* clean Cu(111), surface Cu atom (bonded to 9 Cu, and to Br of the adsorbate; level with the adsorbate-free surface's top heavy atom; one of 4 alike) beside intact adsorbed ZrBr4, coverage 1.14 per nm²: PBEsol ΔSCF on r²SCAN+rVV10 geometries (remark: its lab check passed, but had no case like this) Cu 2p3/2 core-level binding energy relative to EF (calibrated against one experimental peak) 932.62 eV, Cu 2p3/2 binding energy shift relative to the substrate peak -0.19 eV